Relaxed structures from a DFT study of B substituting for Si at the coincidence interface of tetragonal MoSi2(110) with two sheets of graphene

They can include metastable forms and reference structures, such as a clean host or a free molecule. Learned potentials proposed many of the starting structures, and made any amorphous part.

A periodic cell (BC52Mo24Si47), relaxed in r2SCAN+rVV10 with the first 38 atoms held:
124
Lattice="9.0194 0 0 4.4882 7.8234 0 0.1431 -0.2157 21.3268" pbc="T T T"
C 0.229 -0.022 15.705
C 7.858 0.377 15.692
C 2.656 0.578 15.69
C 1.267 0.98 15.689
C 5.082 1.182 15.696
C 3.694 1.58 15.695
C 7.508 1.781 15.691
C 6.119 2.185 15.692
C 9.935 2.381 15.688
C 8.547 2.784 15.687
C 3.344 2.985 15.715
C 10.973 3.387 15.701
C 5.771 3.59 15.687
C 4.384 3.991 15.701
C 8.198 4.189 15.678
C 6.811 4.592 15.677
C 10.623 4.79 15.678
C 9.237 5.19 15.684
C 4.03 5.392 15.701
C 11.661 5.792 15.689
C 6.461 5.994 15.694
C 5.07 6.396 15.718
C 8.884 6.595 15.711
C 7.495 6.999 15.694
C 11.312 7.197 15.695
C 9.923 7.601 15.713
Si 2.821 0.325 19.046
Si 11.767 5.507 19.044
Si 7.336 0.313 19.058
Si 5.017 1.593 19.059
Si 9.534 1.587 19.059
Mo 2.789 2.919 19.106
Mo 7.305 2.905 19.115
Si 5.071 4.234 19.056
Si 9.578 4.234 19.067
Si 7.263 5.503 19.064
Mo 5.035 6.819 19.105
Mo 9.533 6.828 19.109
Si 2.661 0.527 2.236
Si 7.174 0.526 2.226
Si 4.896 1.82 2.228
Si 9.412 1.821 2.233
Mo 2.646 3.13 2.228
Mo 7.157 3.129 2.23
Si 4.905 4.435 2.225
Si 9.414 4.435 2.217
Si 7.144 5.734 2.219
Si 11.653 5.733 2.222
Mo 4.896 7.039 2.231
Mo 9.401 7.04 2.227
Mo 3.781 1.171 4.492
Mo 8.295 1.172 4.488
Si 1.54 2.491 4.513
Si 6.044 2.469 4.483
Si 3.759 3.769 4.475
Si 8.282 3.775 4.479
Mo 6.023 5.081 4.487
Mo 10.533 5.09 4.474
Si 3.782 6.396 4.47
Si 8.279 6.395 4.479
Si 6.01 7.688 4.505
Si 10.513 7.697 4.476
Mo 2.662 3.143 6.735
Mo 7.177 3.124 6.723
Si 5.005 4.33 6.675
Si 11.555 5.807 6.652
Mo 4.871 7.019 6.748
Mo 9.39 7.045 6.719
Si 7.177 0.542 6.764
Si 2.665 0.552 6.782
Si 4.884 1.806 6.819
Si 9.43 1.802 6.767
Si 9.416 4.437 6.77
Si 7.135 5.736 6.775
B 3.723 4.947 8.08
Mo 8.305 1.21 8.899
Mo 5.962 5.09 8.908
Mo 10.579 5.1 8.908
Mo 3.805 1.138 8.981
Si 1.561 2.488 9.001
Si 6.095 2.478 9.018
Si 8.263 3.77 9.019
Si 8.307 6.416 8.962
Si 6.009 7.708 8.991
Si 10.535 7.693 8.985
Si 12.851 6.576 9.257
C 3.897 0.064 12.376
C 2.508 0.468 12.383
C 6.325 0.665 12.39
C 4.936 1.067 12.378
C 8.753 1.268 12.379
C 7.362 1.669 12.384
C 2.159 1.873 12.388
C 9.791 2.273 12.385
C 4.586 2.472 12.387
C 3.199 2.874 12.389
C 7.012 3.073 12.398
C 5.625 3.473 12.392
C 9.438 3.674 12.379
C 8.05 4.075 12.389
C 2.849 4.277 12.38
C 10.478 4.678 12.361
C 5.273 4.877 12.378
C 3.884 5.279 12.39
C 7.7 5.48 12.382
C 6.312 5.883 12.375
C 10.125 6.084 12.375
C 8.736 6.483 12.384
C 12.553 6.684 12.396
C 11.163 7.087 12.394
C 5.959 7.288 12.39
C 4.572 7.687 12.399
Mo 3.921 0.959 21.314
Mo 8.434 0.955 21.316
Si 1.68 2.269 21.273
Si 6.19 2.268 21.274
Si 3.899 3.556 21.273
Si 8.409 3.553 21.274
Mo 6.167 4.868 21.316
Mo 10.677 4.869 21.313
Si 3.925 6.181 21.271
Si 8.433 6.184 21.273
Si 6.145 7.467 21.272
Si 10.653 7.467 21.273

A periodic cell (BC52Mo24Si47), relaxed in r2SCAN+rVV10 with the first 38 atoms held:
124
Lattice="9.0194 0 0 4.4882 7.8234 0 0.1431 -0.2157 21.3268" pbc="T T T"
C 0.229 -0.022 15.705
C 7.858 0.377 15.692
C 2.656 0.578 15.69
C 1.267 0.98 15.689
C 5.082 1.182 15.696
C 3.694 1.58 15.695
C 7.508 1.781 15.691
C 6.119 2.185 15.692
C 9.935 2.381 15.688
C 8.547 2.784 15.687
C 3.344 2.985 15.715
C 10.973 3.387 15.701
C 5.771 3.59 15.687
C 4.384 3.991 15.701
C 8.198 4.189 15.678
C 6.811 4.592 15.677
C 10.623 4.79 15.678
C 9.237 5.19 15.684
C 4.03 5.392 15.701
C 11.661 5.792 15.689
C 6.461 5.994 15.694
C 5.07 6.396 15.718
C 8.884 6.595 15.711
C 7.495 6.999 15.694
C 11.312 7.197 15.695
C 9.923 7.601 15.713
Si 2.821 0.325 19.046
Si 11.767 5.507 19.044
Si 7.336 0.313 19.058
Si 5.017 1.593 19.059
Si 9.534 1.587 19.059
Mo 2.789 2.919 19.106
Mo 7.305 2.905 19.115
Si 5.071 4.234 19.056
Si 9.578 4.234 19.067
Si 7.263 5.503 19.064
Mo 5.035 6.819 19.105
Mo 9.533 6.828 19.109
Si 2.66 0.527 2.229
Si 7.167 0.524 2.218
Si 4.894 1.822 2.236
Si 9.407 1.82 2.225
Mo 2.644 3.131 2.229
Mo 7.153 3.125 2.231
Si 4.9 4.434 2.234
Si 9.412 4.437 2.223
Si 7.138 5.731 2.228
Si 11.653 5.734 2.217
Mo 4.889 7.041 2.231
Mo 9.398 7.041 2.227
Mo 3.778 1.172 4.493
Mo 8.291 1.174 4.487
Si 1.536 2.484 4.476
Si 6.037 2.482 4.506
Si 3.748 3.773 4.513
Si 8.265 3.772 4.47
Mo 6.02 5.081 4.489
Mo 10.527 5.089 4.475
Si 3.769 6.388 4.48
Si 8.275 6.404 4.478
Si 6.014 7.68 4.484
Si 10.517 7.694 4.479
Si 9.448 1.684 6.678
Mo 2.624 3.125 6.735
Mo 7.184 3.137 6.748
Si 9.397 4.561 6.651
Mo 4.883 7.024 6.725
Mo 9.4 7.055 6.721
Si 2.678 0.532 6.822
Si 7.17 0.536 6.776
Si 4.869 1.833 6.782
Si 4.908 4.412 6.767
Si 7.122 5.738 6.766
Si 11.65 5.734 6.77
B 9.55 3.106 8.082
Mo 8.315 1.236 8.915
Mo 5.98 5.09 8.899
Mo 10.498 5.057 8.905
Mo 3.797 1.137 8.984
Si 6.02 2.493 8.982
Si 3.743 3.756 8.998
Si 8.269 6.384 8.987
Si 12.8 6.401 9.021
Si 5.979 7.637 9.03
Si 10.485 7.681 8.962
Si 8.086 3.824 9.263
C 4.12 0.07 12.384
C 2.73 0.472 12.377
C 6.547 0.67 12.393
C 5.159 1.072 12.39
C 8.976 1.274 12.363
C 7.584 1.675 12.382
C 2.382 1.878 12.377
C 10.014 2.278 12.373
C 4.81 2.477 12.396
C 3.421 2.88 12.389
C 7.234 3.078 12.407
C 5.848 3.478 12.398
C 9.662 3.679 12.379
C 8.272 4.081 12.395
C 3.071 4.282 12.383
C 10.7 4.683 12.37
C 5.496 4.884 12.373
C 4.106 5.286 12.385
C 7.923 5.487 12.399
C 6.534 5.889 12.38
C 10.348 6.089 12.382
C 8.958 6.488 12.396
C 12.775 6.689 12.389
C 11.386 7.091 12.393
C 6.181 7.293 12.385
C 4.794 7.692 12.383
Mo 3.919 0.959 21.314
Mo 8.432 0.954 21.314
Si 1.679 2.27 21.274
Si 6.187 2.268 21.275
Si 3.899 3.556 21.273
Si 8.407 3.554 21.276
Mo 6.164 4.868 21.318
Mo 10.675 4.869 21.313
Si 3.923 6.181 21.269
Si 8.43 6.183 21.275
Si 6.143 7.466 21.272
Si 10.65 7.467 21.272

A periodic cell (BC52Mo24Si47), relaxed in r2SCAN+rVV10 with the first 38 atoms held:
124
Lattice="9.0194 0 0 4.4882 7.8234 0 0.1431 -0.2157 21.3268" pbc="T T T"
C 0.229 -0.022 15.705
C 7.858 0.377 15.692
C 2.656 0.578 15.69
C 1.267 0.98 15.689
C 5.082 1.182 15.696
C 3.694 1.58 15.695
C 7.508 1.781 15.691
C 6.119 2.185 15.692
C 9.935 2.381 15.688
C 8.547 2.784 15.687
C 3.344 2.985 15.715
C 10.973 3.387 15.701
C 5.771 3.59 15.687
C 4.384 3.991 15.701
C 8.198 4.189 15.678
C 6.811 4.592 15.677
C 10.623 4.79 15.678
C 9.237 5.19 15.684
C 4.03 5.392 15.701
C 11.661 5.792 15.689
C 6.461 5.994 15.694
C 5.07 6.396 15.718
C 8.884 6.595 15.711
C 7.495 6.999 15.694
C 11.312 7.197 15.695
C 9.923 7.601 15.713
Si 2.821 0.325 19.046
Si 11.767 5.507 19.044
Si 7.336 0.313 19.058
Si 5.017 1.593 19.059
Si 9.534 1.587 19.059
Mo 2.789 2.919 19.106
Mo 7.305 2.905 19.115
Si 5.071 4.234 19.056
Si 9.578 4.234 19.067
Si 7.263 5.503 19.064
Mo 5.035 6.819 19.105
Mo 9.533 6.828 19.109
Si 2.659 0.523 2.218
Si 7.171 0.523 2.222
Si 4.898 1.822 2.224
Si 9.41 1.821 2.217
Mo 2.647 3.128 2.231
Mo 7.158 3.127 2.229
Si 4.907 4.437 2.23
Si 9.411 4.436 2.234
Si 7.142 5.73 2.237
Si 11.65 5.731 2.227
Mo 4.891 7.04 2.228
Mo 9.396 7.04 2.23
Mo 3.782 1.175 4.487
Mo 8.291 1.167 4.475
Si 1.524 2.483 4.479
Si 6.045 2.488 4.476
Si 3.762 3.788 4.483
Si 8.265 3.766 4.513
Mo 6.024 5.086 4.494
Mo 10.53 5.086 4.489
Si 3.78 6.384 4.478
Si 8.283 6.393 4.506
Si 6.014 7.685 4.48
Si 10.511 7.684 4.47
Si 7.271 0.45 6.651
Si 4.8 1.929 6.674
Mo 2.629 3.134 6.723
Mo 7.143 3.115 6.737
Mo 4.905 7.036 6.722
Mo 9.424 7.062 6.748
Si 2.672 0.521 6.776
Si 9.409 1.821 6.769
Si 4.923 4.452 6.823
Si 9.396 4.455 6.768
Si 7.141 5.704 6.786
Si 11.65 5.715 6.766
B 6.086 1.317 8.078
Mo 3.846 1.169 8.906
Mo 8.246 1.161 8.902
Mo 10.522 5.048 8.899
Si 1.542 2.49 9.011
Si 3.711 3.784 9.022
Si 8.245 3.774 9.008
Mo 6.003 5.122 8.99
Si 8.288 6.372 8.992
Si 12.782 6.389 8.997
Si 5.987 7.666 8.966
Si 10.471 7.502 9.237
C 5.317 4.877 12.348
C 3.941 0.064 12.392
C 2.552 0.467 12.388
C 6.368 0.665 12.393
C 4.98 1.067 12.394
C 8.797 1.268 12.368
C 7.406 1.669 12.378
C 2.204 1.873 12.395
C 9.835 2.273 12.385
C 4.63 2.471 12.391
C 3.243 2.874 12.398
C 7.056 3.072 12.382
C 5.67 3.471 12.374
C 9.482 3.675 12.384
C 8.095 4.075 12.383
C 2.893 4.277 12.386
C 10.521 4.678 12.378
C 3.927 5.28 12.38
C 7.746 5.48 12.378
C 6.356 5.883 12.355
C 10.169 6.083 12.394
C 8.781 6.483 12.396
C 12.597 6.683 12.391
C 11.208 7.085 12.4
C 6.003 7.288 12.38
C 4.616 7.686 12.384
Mo 3.921 0.959 21.313
Mo 8.432 0.954 21.313
Si 1.68 2.271 21.271
Si 6.19 2.268 21.275
Si 3.9 3.557 21.273
Si 8.409 3.555 21.277
Mo 6.166 4.868 21.317
Mo 10.676 4.868 21.316
Si 3.923 6.18 21.271
Si 8.431 6.181 21.276
Si 6.143 7.465 21.27
Si 10.651 7.466 21.273

A periodic cell (BC52Mo24Si47), relaxed in r2SCAN+rVV10 with the first 38 atoms held:
124
Lattice="9.0194 0 0 4.4882 7.8234 0 0.1431 -0.2157 21.3268" pbc="T T T"
C 0.229 -0.022 15.705
C 7.858 0.377 15.692
C 2.656 0.578 15.69
C 1.267 0.98 15.689
C 5.082 1.182 15.696
C 3.694 1.58 15.695
C 7.508 1.781 15.691
C 6.119 2.185 15.692
C 9.935 2.381 15.688
C 8.547 2.784 15.687
C 3.344 2.985 15.715
C 10.973 3.387 15.701
C 5.771 3.59 15.687
C 4.384 3.991 15.701
C 8.198 4.189 15.678
C 6.811 4.592 15.677
C 10.623 4.79 15.678
C 9.237 5.19 15.684
C 4.03 5.392 15.701
C 11.661 5.792 15.689
C 6.461 5.994 15.694
C 5.07 6.396 15.718
C 8.884 6.595 15.711
C 7.495 6.999 15.694
C 11.312 7.197 15.695
C 9.923 7.601 15.713
Si 2.821 0.325 19.046
Si 11.767 5.507 19.044
Si 7.336 0.313 19.058
Si 5.017 1.593 19.059
Si 9.534 1.587 19.059
Mo 2.789 2.919 19.106
Mo 7.305 2.905 19.115
Si 5.071 4.234 19.056
Si 9.578 4.234 19.067
Si 7.263 5.503 19.064
Mo 5.035 6.819 19.105
Mo 9.533 6.828 19.109
Si 2.658 0.522 2.224
Si 7.166 0.521 2.216
Si 4.897 1.821 2.218
Si 9.406 1.82 2.222
Mo 2.648 3.127 2.231
Mo 7.154 3.127 2.228
Si 4.903 4.437 2.237
Si 9.415 4.436 2.227
Si 7.137 5.73 2.23
Si 11.653 5.732 2.234
Mo 4.887 7.04 2.229
Mo 9.397 7.04 2.23
Mo 3.775 1.168 4.486
Mo 8.284 1.177 4.474
Si 1.533 2.482 4.469
Si 6.03 2.482 4.48
Si 3.761 3.774 4.505
Si 8.265 3.783 4.478
Mo 6.021 5.081 4.494
Mo 10.535 5.081 4.489
Si 3.779 6.401 4.512
Si 8.283 6.379 4.484
Si 5.999 7.678 4.475
Si 10.521 7.684 4.48
Si 9.306 1.894 6.65
Si 2.756 0.414 6.673
Mo 2.621 3.104 6.747
Mo 7.139 3.133 6.722
Mo 9.416 7.033 6.723
Mo 4.901 7.053 6.736
Si 7.168 0.523 6.768
Si 4.886 1.822 6.774
Si 4.902 4.463 6.784
Si 9.413 4.452 6.767
Si 7.121 5.715 6.823
Si 11.668 5.712 6.769
B 1.472 1.023 8.079
Mo 3.716 1.166 8.905
Mo 8.335 1.189 8.902
Mo 10.543 5.114 8.9
Si 6.057 2.502 8.962
Si 3.758 3.791 8.987
Si 8.277 3.781 9
Mo 6.03 5.053 8.989
Si 3.795 6.399 9.009
Si 8.334 6.378 9.028
Si 10.506 7.676 9.009
Si 10.597 2.663 9.236
C 5.438 4.874 12.35
C 6.477 5.88 12.344
C 4.062 0.059 12.385
C 2.674 0.463 12.379
C 6.489 0.66 12.394
C 5.101 1.062 12.395
C 8.917 1.263 12.371
C 7.526 1.665 12.384
C 2.325 1.868 12.397
C 9.956 2.269 12.391
C 4.752 2.467 12.399
C 3.365 2.87 12.406
C 7.178 3.068 12.396
C 5.791 3.468 12.385
C 9.603 3.671 12.394
C 8.216 4.071 12.391
C 3.014 4.273 12.392
C 10.642 4.675 12.382
C 4.048 5.277 12.378
C 7.867 5.476 12.376
C 10.29 6.079 12.386
C 8.901 6.479 12.39
C 12.716 6.679 12.38
C 11.329 7.081 12.393
C 6.124 7.285 12.362
C 4.737 7.683 12.37
Mo 3.919 0.958 21.313
Mo 8.432 0.954 21.313
Si 1.68 2.27 21.273
Si 6.189 2.269 21.273
Si 3.899 3.557 21.273
Si 8.408 3.555 21.276
Mo 6.165 4.867 21.317
Mo 10.676 4.868 21.316
Si 3.922 6.179 21.271
Si 8.431 6.181 21.275
Si 6.142 7.465 21.272
Si 10.65 7.465 21.271

A periodic cell (BC52Mo24Si47), relaxed in r2SCAN+rVV10 with the first 38 atoms held:
124
Lattice="9.0194 0 0 4.4882 7.8234 0 0.1431 -0.2157 21.3268" pbc="T T T"
C 0.229 -0.022 15.705
C 7.858 0.377 15.692
C 2.656 0.578 15.69
C 1.267 0.98 15.689
C 5.082 1.182 15.696
C 3.694 1.58 15.695
C 7.508 1.781 15.691
C 6.119 2.185 15.692
C 9.935 2.381 15.688
C 8.547 2.784 15.687
C 3.344 2.985 15.715
C 10.973 3.387 15.701
C 5.771 3.59 15.687
C 4.384 3.991 15.701
C 8.198 4.189 15.678
C 6.811 4.592 15.677
C 10.623 4.79 15.678
C 9.237 5.19 15.684
C 4.03 5.392 15.701
C 11.661 5.792 15.689
C 6.461 5.994 15.694
C 5.07 6.396 15.718
C 8.884 6.595 15.711
C 7.495 6.999 15.694
C 11.312 7.197 15.695
C 9.923 7.601 15.713
Si 2.821 0.325 19.046
Si 11.767 5.507 19.044
Si 7.336 0.313 19.058
Si 5.017 1.593 19.059
Si 9.534 1.587 19.059
Mo 2.789 2.919 19.106
Mo 7.305 2.905 19.115
Si 5.071 4.234 19.056
Si 9.578 4.234 19.067
Si 7.263 5.503 19.064
Mo 5.035 6.819 19.105
Mo 9.533 6.828 19.109
Si 2.66 0.524 2.231
Si 7.171 0.524 2.234
Si 4.898 1.82 2.231
Si 9.406 1.818 2.236
Mo 2.646 3.127 2.231
Mo 7.156 3.127 2.229
Si 4.903 4.435 2.231
Si 9.415 4.435 2.232
Si 7.142 5.731 2.231
Si 11.652 5.732 2.232
Mo 4.89 7.039 2.229
Mo 9.401 7.04 2.23
Mo 3.779 1.172 4.489
Mo 8.288 1.171 4.495
Si 1.526 2.478 4.493
Si 6.039 2.477 4.491
Si 3.765 3.775 4.488
Si 8.277 3.773 4.487
Mo 6.022 5.082 4.484
Mo 10.534 5.082 4.489
Si 3.771 6.394 4.491
Si 8.28 6.389 4.485
Si 6.008 7.689 4.487
Si 10.524 7.689 4.495
Mo 2.647 3.126 6.739
Mo 7.162 3.132 6.726
Mo 4.896 7.044 6.728
Mo 9.402 7.036 6.731
Si 2.668 0.529 6.764
Si 7.169 0.524 6.823
Si 4.899 1.813 6.763
Si 9.395 1.813 6.785
Si 4.908 4.44 6.763
Si 9.423 4.435 6.766
Si 7.133 5.726 6.751
Si 11.647 5.732 6.768
Mo 3.843 1.125 8.921
Mo 6.006 5.086 8.916
Mo 10.527 5.139 8.927
B 9.984 7.365 8.876
Mo 8.293 1.182 8.969
Si 6.065 2.502 8.969
Si 10.549 2.482 8.993
Si 3.742 3.763 8.995
Si 8.245 3.772 9.002
Si 8.228 6.349 8.995
Si 12.806 6.417 8.983
Si 5.99 7.675 8.988
C 8.963 1.322 12.336
C 7.571 1.724 12.343
C 9.649 3.729 12.349
C 10.688 4.733 12.335
C 5.484 4.933 12.34
C 6.522 5.939 12.347
C 10.336 6.139 12.344
C 0.293 -0.083 12.358
C 4.108 0.119 12.355
C 2.718 0.522 12.359
C 6.534 0.718 12.356
C 5.147 1.122 12.359
C 2.37 1.928 12.365
C 10.002 2.328 12.353
C 4.798 2.526 12.369
C 3.41 2.929 12.372
C 7.223 3.128 12.367
C 5.837 3.527 12.363
C 8.26 4.13 12.361
C 3.06 4.332 12.357
C 4.094 5.336 12.357
C 7.911 5.536 12.358
C 8.946 6.538 12.358
C 12.763 6.739 12.362
C 11.374 7.141 12.359
C 6.169 7.342 12.36
Mo 3.92 0.958 21.313
Mo 8.432 0.954 21.315
Si 1.679 2.269 21.277
Si 6.189 2.268 21.277
Si 3.899 3.556 21.276
Si 8.409 3.554 21.279
Mo 6.166 4.867 21.315
Mo 10.676 4.868 21.314
Si 3.923 6.18 21.274
Si 8.432 6.182 21.278
Si 6.143 7.466 21.274
Si 10.652 7.466 21.276

A periodic cell (BC52Mo24Si47), relaxed in r2SCAN+rVV10 with the first 38 atoms held:
124
Lattice="9.0194 0 0 4.4882 7.8234 0 0.1431 -0.2157 21.3268" pbc="T T T"
C 0.229 -0.022 15.705
C 7.858 0.377 15.692
C 2.656 0.578 15.69
C 1.267 0.98 15.689
C 5.082 1.182 15.696
C 3.694 1.58 15.695
C 7.508 1.781 15.691
C 6.119 2.185 15.692
C 9.935 2.381 15.688
C 8.547 2.784 15.687
C 3.344 2.985 15.715
C 10.973 3.387 15.701
C 5.771 3.59 15.687
C 4.384 3.991 15.701
C 8.198 4.189 15.678
C 6.811 4.592 15.677
C 10.623 4.79 15.678
C 9.237 5.19 15.684
C 4.03 5.392 15.701
C 11.661 5.792 15.689
C 6.461 5.994 15.694
C 5.07 6.396 15.718
C 8.884 6.595 15.711
C 7.495 6.999 15.694
C 11.312 7.197 15.695
C 9.923 7.601 15.713
Si 2.821 0.325 19.046
Si 11.767 5.507 19.044
Si 7.336 0.313 19.058
Si 5.017 1.593 19.059
Si 9.534 1.587 19.059
Mo 2.789 2.919 19.106
Mo 7.305 2.905 19.115
Si 5.071 4.234 19.056
Si 9.578 4.234 19.067
Si 7.263 5.503 19.064
Mo 5.035 6.819 19.105
Mo 9.533 6.828 19.109
Si 2.66 0.525 2.234
Si 7.169 0.524 2.231
Si 4.895 1.82 2.235
Si 9.408 1.82 2.232
Mo 2.645 3.128 2.23
Mo 7.155 3.127 2.232
Si 4.904 4.436 2.232
Si 9.413 4.436 2.231
Si 7.141 5.732 2.233
Si 11.651 5.732 2.23
Mo 4.891 7.04 2.231
Mo 9.399 7.04 2.229
Mo 3.777 1.171 4.495
Mo 8.287 1.174 4.49
Si 1.528 2.478 4.49
Si 6.035 2.479 4.494
Si 3.765 3.774 4.487
Si 8.274 3.776 4.49
Mo 6.023 5.083 4.492
Mo 10.531 5.083 4.485
Si 3.769 6.391 4.487
Si 8.28 6.394 4.491
Si 6.012 7.69 4.495
Si 10.517 7.689 4.487
Mo 2.651 3.132 6.726
Mo 7.154 3.128 6.744
Mo 4.889 7.042 6.735
Mo 9.407 7.041 6.726
Si 2.659 0.522 6.814
Si 7.175 0.533 6.764
Si 4.882 1.811 6.783
Si 9.407 1.815 6.767
Si 4.912 4.439 6.766
Si 9.418 4.439 6.766
Si 7.135 5.735 6.767
Si 11.644 5.727 6.753
Mo 8.341 1.143 8.928
Mo 10.529 5.079 8.92
Mo 6.012 5.153 8.93
B 5.461 7.38 8.888
Mo 3.775 1.161 8.96
Si 1.553 2.502 8.975
Si 6.033 2.476 8.989
Si 3.742 3.763 8.986
Si 8.249 3.768 9.009
Si 8.311 6.397 8.974
Si 12.731 6.364 9.009
Si 10.498 7.673 8.986
C 2.647 0.473 12.342
C 8.892 1.274 12.327
C 7.501 1.675 12.346
C 9.931 2.279 12.345
C 9.577 3.68 12.348
C 10.617 4.684 12.337
C 5.413 4.883 12.333
C 6.451 5.89 12.327
C 10.264 6.089 12.348
C 6.098 7.294 12.338
C 4.712 7.692 12.341
C 4.036 0.069 12.35
C 6.463 0.669 12.361
C 5.075 1.072 12.362
C 2.299 1.879 12.354
C 4.726 2.477 12.37
C 3.338 2.88 12.37
C 7.152 3.079 12.367
C 5.765 3.478 12.364
C 8.189 4.081 12.358
C 2.988 4.282 12.357
C 4.023 5.287 12.353
C 7.84 5.486 12.35
C 8.875 6.488 12.358
C 12.692 6.689 12.353
C 11.303 7.092 12.361
Mo 3.92 0.958 21.314
Mo 8.432 0.954 21.315
Si 1.679 2.27 21.276
Si 6.189 2.268 21.278
Si 3.899 3.556 21.276
Si 8.409 3.554 21.279
Mo 6.165 4.867 21.316
Mo 10.676 4.868 21.314
Si 3.923 6.181 21.274
Si 8.431 6.182 21.278
Si 6.143 7.466 21.275
Si 10.651 7.466 21.276

A periodic cell (BC52Mo24Si47), relaxed in r2SCAN+rVV10 with the first 38 atoms held:
124
Lattice="9.0194 0 0 4.4882 7.8234 0 0.1431 -0.2157 21.3268" pbc="T T T"
C 0.229 -0.022 15.705
C 7.858 0.377 15.692
C 2.656 0.578 15.69
C 1.267 0.98 15.689
C 5.082 1.182 15.696
C 3.694 1.58 15.695
C 7.508 1.781 15.691
C 6.119 2.185 15.692
C 9.935 2.381 15.688
C 8.547 2.784 15.687
C 3.344 2.985 15.715
C 10.973 3.387 15.701
C 5.771 3.59 15.687
C 4.384 3.991 15.701
C 8.198 4.189 15.678
C 6.811 4.592 15.677
C 10.623 4.79 15.678
C 9.237 5.19 15.684
C 4.03 5.392 15.701
C 11.661 5.792 15.689
C 6.461 5.994 15.694
C 5.07 6.396 15.718
C 8.884 6.595 15.711
C 7.495 6.999 15.694
C 11.312 7.197 15.695
C 9.923 7.601 15.713
Si 2.821 0.325 19.046
Si 11.767 5.507 19.044
Si 7.336 0.313 19.058
Si 5.017 1.593 19.059
Si 9.534 1.587 19.059
Mo 2.789 2.919 19.106
Mo 7.305 2.905 19.115
Si 5.071 4.234 19.056
Si 9.578 4.234 19.067
Si 7.263 5.503 19.064
Mo 5.035 6.819 19.105
Mo 9.533 6.828 19.109
Si 2.66 0.525 2.222
Si 7.168 0.522 2.233
Si 4.9 1.822 2.216
Si 9.406 1.819 2.227
Mo 2.647 3.128 2.228
Mo 7.157 3.129 2.231
Si 4.903 4.436 2.219
Si 9.418 4.439 2.23
Si 7.144 5.732 2.225
Si 11.651 5.733 2.237
Mo 4.89 7.036 2.231
Mo 9.4 7.043 2.228
Mo 3.777 1.177 4.475
Mo 8.289 1.169 4.489
Si 1.525 2.492 4.477
Si 6.038 2.476 4.48
Si 3.766 3.783 4.479
Si 8.284 3.768 4.484
Mo 6.028 5.085 4.488
Mo 10.536 5.084 4.493
Si 3.774 6.393 4.505
Si 8.293 6.395 4.476
Si 6.003 7.683 4.471
Si 10.506 7.684 4.513
Si 2.647 0.647 6.652
Mo 2.65 3.144 6.72
Mo 7.153 3.112 6.723
Si 7.187 5.595 6.676
Mo 9.384 7.034 6.737
Si 7.18 0.501 6.768
Si 4.9 1.822 6.766
Si 9.393 1.829 6.765
Si 4.907 4.448 6.775
Si 9.438 4.446 6.826
Si 11.63 5.745 6.787
Mo 4.921 7.05 6.75
B 7.301 7.011 8.084
Mo 3.752 1.14 8.898
Mo 8.256 1.186 8.901
Mo 6.048 5.142 8.911
Si 6.053 2.491 9.004
Si 10.543 2.475 8.989
Si 8.252 3.736 9.034
Si 3.733 3.772 8.959
Mo 10.554 5.051 8.993
Si 12.775 6.407 9.008
Si 10.511 7.665 8.999
Si 5.818 7.727 9.236
C 10.514 4.618 12.342
C 10.162 6.025 12.343
C 3.934 0.004 12.369
C 2.545 0.409 12.389
C 6.362 0.605 12.387
C 4.974 1.008 12.381
C 8.789 1.209 12.386
C 7.399 1.61 12.389
C 2.196 1.814 12.396
C 9.828 2.213 12.388
C 4.624 2.412 12.398
C 3.236 2.815 12.398
C 7.049 3.014 12.402
C 5.662 3.413 12.4
C 9.474 3.615 12.372
C 8.087 4.015 12.387
C 2.887 4.217 12.375
C 5.311 4.818 12.379
C 3.922 5.221 12.383
C 7.737 5.421 12.375
C 6.349 5.823 12.377
C 8.772 6.424 12.362
C 12.59 6.625 12.388
C 11.201 7.028 12.376
C 5.996 7.229 12.395
C 4.608 7.628 12.402
Mo 3.92 0.959 21.312
Mo 8.432 0.954 21.316
Si 1.679 2.27 21.273
Si 6.191 2.268 21.273
Si 3.898 3.557 21.271
Si 8.41 3.554 21.276
Mo 6.166 4.868 21.316
Mo 10.677 4.869 21.316
Si 3.922 6.181 21.272
Si 8.432 6.183 21.276
Si 6.142 7.466 21.271
Si 10.652 7.466 21.273
